Simulation summary

| formula | symmetry | theory | energy relative to the I4/mmm structure [meV/atom] |
|---|---|---|---|
| orthorhombic Nb2O5 (niobium oxide) | Pbam, orthorhombic | PBEsol | -65.34 |